Simulation summary

With GGA-PBEsol, we obtain for C incorporated on the P sublattice (site 4 of 8) in monoclinic ordered Ta0.375Nb0.625P (Cm, monoclinic) (1 in 16) an electronic density of states near the Fermi level (within about 0.4 eV) of 0.324 states/eV per atom.